First-principles data

With HISS, we obtain for interstitial N near the interface of amorphous Al2O3 on amorphous InGa3Zn2O8 (0.7 Å into the amorphous InGa3Zn2O8 from interface 2, bonded to 1 In + 2 O at charge +3, bonded to 1 Ga + 1 O + 2 Zn at charge -1) (remark: one site in one model; includes a wider rearrangement of the stack; the same calculation in HSE06 missed its lab check) an E_t − E_v (+2/+1), a-InGa3Zn2O8 of 2.67 eV.
Calculations on a surface Hf atom (bonded to 6 O; 0.7 Å below the adsorbate-free surface's top heavy atom) beside intact adsorbed Mo(CO)6 on pristine monoclinic HfO2(001) (coverage 0.95 per nm²) with r2SCAN ΔSCF on r2SCAN+rVV10 geometries (remark: its lab check passed, but had no case like this; the surface is metastable, as it has a lower form; its calibration, in a metal, may not carry over; a bond of the surface opens; less sure for a transition metal in a compound) yield a Hf 4f7/2 core ionization energy (relative to the vacuum level of the surface with no adsorbate, calibrated using one experimental peak) of 21.64 eV.
Calculations on the band of the Si-N stretch of NH2 bonded to Si (3 modes per cell) at the reacting site before the step N-H* + RuCp2 → N-Ru(C5H5)* + CpH on β-Si3N4(0001) with 6.0 NH2/nm² and 6.0 NH/nm² (1.5 nm² cell) with rev-vdW-DF2 yield an average interatomic distance in the bonds that stretch of 1.741 Å.
With RPBE//rev-vdW-DF2, we obtain for H2* dissociation to 2 H* on Mo(321) + 1.8 PhEt/nm² (1.67 nm² cell, PhEt: ethylbenzene) an activation energy of the reverse reaction from the separately adsorbed products of 0.75 eV and an E_a,app (from the gas-phase reactant) of 0.01 eV.
Calculations on a complex of a F substitutional on O and a Hf substitutional on Al in α-alumina (space group R-3c, no. 167) (charge -1, spin 1/2, about C1 symmetry, nucleus: F with 1 Al at 1.76 Å and 1 Hf at 2.11 Å, part of the defect, 2.11 Å from the atom with the most spin) with HSE06 yield a Voronoi spin population of the atom of 0.066 electrons, a PAW-sphere s spin population of the atom of 0.001 electrons and a p-projected spin magnetization within the atom's PAW sphere of 0.024 electrons.
Calculations on grain-boundary diffusion of N along the Σ11 (113)[1-10] symmetric tilt boundary of fcc Ir with PBEsol (remark: the same calculation in r2SCAN missed its lab check) yield an activation energy for diffusion along [1-10] (including any defect formation energy) of 1.04 eV, an activation energy for diffusion along [33-2] (including any defect formation energy) of 1.54 eV, an activation energy in the easiest direction minus the bulk value of -1.07 eV and a difference between grain-boundary and bulk activation energies plus segregation energy (lowest-barrier direction) of -1.68 eV.
Calculations on N2O* → NO* + N* on Ru(0001) precovered with 2.9 PF3/nm² (1.02 nm² cell) with RPBE//rev-vdW-DF2 (remark: the top lies below the separated reactants or products) yield a transition-state energy relative to the adsorbed reactant of -0.02 eV, an activation energy of the reverse reaction from the separately adsorbed products of 2.25 eV, an E_a,app (from the gas-phase reactant) of 0.08 eV and a transition-state energy relative to that on the clean surface, both referenced to the gas phase of 0.23 eV.
With r2SCAN on HSE06 geometries, we obtain for a complex of an Y substitutional on Hf and an Y substitutional on Zr in HZO (space group Pc, no. 7) (polar orthorhombic phase, Hf and Zr in alternate (001) planes, charge -1, spin 1/2, about C1 symmetry, nucleus: Y with 7 O at 2.20 to 2.34 Å, part of the defect, 3.9 Å from the atom with the most spin) (remark: this charge is never the stable one; the isotropic part lacks core polarization) a ⁸⁹Y Fermi contact coupling a_iso of 0.76 MHz and a ⁸⁹Y uniaxial hyperfine constant (A∥ − a_iso)/2 of -0.04 MHz.
With rev-vdW-DF2, we obtain for SiCH3 adsorbed on the Si-terminated HfSi(210) surface (b < c < a) a minimum Si(ads)-Si(surf) bond distance of 2.35 Å, a nearest-neighbour Si_ads–Hf_surf distance of 2.73 Å, an adsorbate C–H bond length of 1.10 Å and an adsorbate C–Si bond length of 1.91 Å.
With RPBE//r2SCAN+rVV10, we obtain for the reaction HF(g) → F(surface) + 1/2 H2(g) on W(110) with 3.5 × 10¹⁴ F atoms/cm² adsorbed onto its 0.5 ML (2×1) phase of threefold-hollow O (1.13 nm² cell) (remark: r2SCAN+rVV10 missed its lab check) a mean energy change of the reaction on going from zero to this coverage of -0.63 eV.
Calculations on an O atom (bonded to 3 In and 1 Ga; 3.90 Å from the defect) at interstitial H (charge -1; as a hydroxyl; nearest metals In at 2.6 Å, In at 2.6 Å, In at 2.8 Å, In at 2.9 Å and In at 3.3 Å) in amorphous In-Ga-O with In:Ga = 2:1 with HSE06 on r2SCAN geometries (remark: such values missed their lab check; a learned potential made the glass; metals trap two of the electrons, and in HSE06 such forms are almost never as stable as charge +1) yield a nuclear quadrupole coupling constant C_Q of ¹⁷O of -1.03 MHz.
Calculations on the reaction Sn* + 4 F* + 2 CH3SH(g) → Sn vacancy + SnF2(SCH3)2(g) + 2 HF(g) at a top Sn atom (originally bonded to 5 O and 1 F) on fluorinated rutile SnO2 (110) facet with 9.3 × 10¹⁴ F atoms/cm² (1.29 nm² cell) with ωB97M-V//r2SCAN+rVV10 (remark: r2SCAN+rVV10 missed its lab check on which materials etch; sensitive to the slab's thickness) yield an overall reaction energy per atom removed of 5.43 eV.
Calculations on an O atom (bonded to 3 Ga; 3.24 Å from the defect) at an O vacancy (charge 0; the missing O was bonded to 3 Ga; nearest metals Ga at 1.6 Å, Ga at 1.6 Å, Ga at 2.7 Å, Ga at 3.1 Å and Ga at 3.6 Å) in a-Ga2O3 with LAK on r2SCAN geometries (remark: such values missed their lab check; a learned potential made the glass) yield a nuclear quadrupole coupling constant C_Q of ¹⁷O of 6.12 MHz.
With r2SCAN ΔSCF on HSE06 geometries, we obtain for an O atom (bonded to 1 H at 0.97 Å and 2 Hf at 2.10 to 2.29 Å; bonded to the added H; 1.4 Å into the amorphous HfO2 from the interface) at an O vacancy with added 2 H (charge +4; 0.7 Å into the amorphous HfO2 from the interface) in a stack of amorphous HfO2/amorphous In3GaZn2O8 heterostructure (remark: atoms' shifts narrowly missed their lab check; one small model of the interface; includes a wider rearrangement of the stack; the passivant doesn't stay bonded at the defect) a ΔE_B(O 1s) relative to the same atom in the defect-free system of 2.46 eV.
Calculations on a gain peak (mostly the O-C stretch of CH3 bonded to O; the lower in wavenumber of 2 such) in the infrared difference spectrum (after less before, reacting groups only, field normal to the surface, 20 cm-1 line width) of the step O-H* + O-Hf(OMe)3* → (O)2Hf(OMe)2* + MeOH (earlier: Hf(OMe)4 monomer binds at O-H and loses OMe as MeOH) on amorphous SiO2 with 4.1 OH per nm² (1.5 nm² cell) with r2SCAN+rVV10 (remark: such values missed their lab check in r2SCAN+rVV10; one small patch, and a learned potential made the glass; the product may have lower forms) yield a wave number (harmonic) of 1095 cm⁻¹.
Calculations on the reaction Mo(NH2)(HI)I3* → Mo(NH2)I3* + HI* on Mo/N-terminated β-Mo2N(001) with harmonic transition-state theory on r2SCAN+rVV10//rev-vdW-DF2 (remark: the same calculation in rev-vdW-DF2 missed its lab check on barriers; the program warned about an electronic state; close to its periodic image, so may depend on the cell's size; may include the slab's own magnetism; only an estimate, as no saddle converged) yield a log10 of the reverse rate constant in s⁻¹ at 300 °C, per site at unit coverages of 8.1.